Calculated properties

Task: estimate the r2SCAN+rVV10 result for Br<sub>6</sub>CdRb<sub>2</sub>Tl [P2<sub>1</sub>/c, No. 14].
Answer: calculated band gap 0.00 eV

Q: What does r2SCAN meta-GGA give for LiO<sub>5</sub>SiTa [C2/c, No. 15]?
A: The density is 5.14 g/cm³.

Q: What does r2SCAN+rVV10 give for Ag<sub>3</sub>Bi<sub>2</sub>K<sub>2</sub>Rb [R-3m, No. 166]?
A: The mean Bader charge (Rb) is 0.74 e, the mean Bader charge (K) is 0.75 e, the mean Bader charge (Ag) is -0.23 e and the mean Bader charge (Bi) is -0.77 e.

Q: What does r2SCAN+rVV10 give for C<sub>15</sub>H<sub>10</sub>Br<sub>2</sub>N<sub>2</sub>O<sub>2</sub> [P-1, No. 2]?
A: The energy above hull is 321 meV/atom, the cohesive energy is 5.15 eV/atom and the density is 1.96 g/cm³.

Q: What does r2SCAN meta-GGA give for EuAgMo2O8 [I-4]?
A: The mean Bader basin volume (Ag) is 16.5 Å³, the mean Bader basin volume (Eu) is 15.0 Å³, the mean Bader basin volume (Mo) is 9.8 Å³ and the mean Bader basin volume (O) is 13.4 Å³.

Q: What does r2SCAN meta-GGA give for LiEuMo2O8 [P2/c]?
A: The other spins edge below the valence band top is 0.38 eV and the other spins edge above the conduction band bottom is 2.54 eV.

Q: What does r2SCAN meta-GGA give for Ti4PdN2 [Cmcm]?
A: The states at the Fermi level per eV per atom of its element (Ti 3d) is 0.80, the states at the Fermi level per eV per atom of its element (Pd 4d) is 0.37 and the states at the Fermi level per eV per atom of its element (N 2p) is 0.066.

Task: estimate the r2SCAN+rVV10 result for C<sub>7</sub>H<sub>14</sub>N<sub>4</sub>O<sub>5</sub>S [P1, No. 1].
Answer: nearest neighbours (H–O) 0.98 Å, nearest neighbours (H–N) 1.02 Å, nearest neighbours (C–H) 1.09 Å, nearest neighbours (C–N) 1.30 Å and nearest neighbours (C–S) 1.67 Å

Q: What does r2SCAN meta-GGA give for Co<sub>3</sub>ScZr<sub>2</sub> [P-3m1, No. 164]?
A: The electrons per atom (filled shells, Sc 3d) is 1.9, the band centre from the Fermi level (filled shells, Sc 3d) is -2.02 eV, the electrons per atom (filled shells, Zr 4d) is 3.2, the band centre from the Fermi level (filled shells, Zr 4d) is -2.34 eV, the electrons per atom (filled shells, Co 3d) is 7.8 and the band centre from the Fermi level (filled shells, Co 3d) is -2.22 eV.

Q: What does r2SCAN meta-GGA give for C<sub>2</sub>RhTi<sub>3</sub> [P6<sub>3</sub>/mmc, No. 194]?
A: The absorption of a small sphere in water (400 to 700 nm) is 13 μm²/μm³ and the absorption of a small sphere in water (700 to 1350 nm) is 4.7 μm²/μm³.

Task: estimate the r2SCAN meta-GGA result for ZrV6Sn6 [P6/mmm].
Answer: mean interband ε2 from 800 to 2500 nm 35

Task: estimate the r2SCAN meta-GGA result for BiP<sub>2</sub>Pd<sub>8</sub> [C2/m, No. 12].
Answer: states at the Fermi level 0.38 per eV per atom

Q: What does r2SCAN meta-GGA give for Ga<sub>2</sub>Ru<sub>2</sub>Y [I4/mmm, No. 139]?
A: The interband ε2 (0.5 eV) is 50, the interband ε2 (0.75 eV) is 37, the interband ε2 (1 eV) is 25, the interband ε2 (1.25 eV) is 24, the interband ε2 (1.5 eV) is 25 and the interband ε2 (2 eV) is 27.

Q: What does r2SCAN meta-GGA give for Cu<sub>3</sub>NiS<sub>4</sub> [I-42m, No. 121]?
A: The unscreened plasma energy of free electrons is 4.03 eV, the least unscreened plasma energy over polarisations is 3.95 eV, the lowest plasmon is 3.28 eV, the width of clear window above plasmon is 0.00 eV, the plasmonic quality −ε1/ε2 at 633 nm is 2.4 and the sunlight absorbed by an opaque piece is 33 %.

Q: What does r2SCAN+rVV10 give for BiGe<sub>2</sub>La<sub>2</sub> [P4/mbm, No. 127]?
A: The states at Fermi level with spin-orbit coupling is 0.50 per eV per atom.

Task: estimate the r2SCAN meta-GGA result for antiperovskite Fe3SnC [Pm-3m].
Answer: plasma frequency 2.10 eV, rms Fermi velocity 2.18 ×10⁵ m/s and resistivity times mean free path 26.5 ×10⁻¹⁶ Ω m²

Task: estimate the r2SCAN meta-GGA result for CaGa<sub>3</sub>Mn [I-4m2, No. 119].
Answer: magnetic moment 0.00 μB per atom

Q: What does r2SCAN meta-GGA give for B<sub>2</sub>Co<sub>5</sub>FeSc<sub>2</sub> [P4/mbm, No. 127]?
A: The plasma frequency is 2.60 eV, the rms Fermi velocity is 3.93 ×10⁵ m/s, the resistivity times mean free path is 31.2 ×10⁻¹⁶ Ω m², the lowest plasma frequency is 1.99 eV, the highest plasma frequency is 3.51 eV and the resistivity times mean free path along best axis is 19.3 ×10⁻¹⁶ Ω m².

Q: What does r2SCAN+rVV10 shifted to the HSE06 gap give for NaRb<sub>3</sub>S<sub>8</sub>Th<sub>3</sub> [R-3m, No. 166]?
A: The onset of direct absorption at 1 per μm is 3.36 eV, the calculated onset above band gap is 0.26 eV, the onset of direct absorption at 10 per μm is 3.73 eV, the direct absorption at 589 nm is 0.00 per μm and the efficiency of an ideal solar cell 0.5 μm thick by direct absorption is 1.8 %.

Q: What does r2SCAN shifted to the HSE06 gap with spin–orbit coupling give for Br<sub>6</sub>CaMgTl<sub>2</sub> [R-3, No. 148]?
A: The onset of direct absorption at 1 per μm is 4.39 eV, the calculated onset above band gap is 0.04 eV, the onset of direct absorption at 10 per μm is 4.57 eV, the direct absorption at 589 nm is 0.00 per μm and the efficiency of an ideal solar cell 0.5 μm thick by direct absorption is 0.0 %.

Q: What does r2SCAN meta-GGA give for LaSnSi [Cmcm]?
A: The formation energy is -0.65 eV per atom.

Q: What does r2SCAN meta-GGA give for Al<sub>4</sub>Pd<sub>5</sub>Ti [P4/mmm, No. 123]?
A: The states at the Fermi level is 0.45 per eV per atom.

Q: What does r2SCAN meta-GGA give for Pt<sub>4</sub>Sc<sub>3</sub>Zn<sub>4</sub> [Immm, No. 71]?
A: The permittivity at 633 nm (ε1) is -8.0 and the permittivity at 633 nm (ε2) is 20.

Q: What does r2SCAN meta-GGA give for CuHfIrSn [F-43m, No. 216]?
A: The mean Bader charge (Hf) is 1.66 e, the mean Bader charge (Ir) is -1.81 e, the mean Bader charge (Cu) is -0.16 e and the mean Bader charge (Sn) is 0.31 e.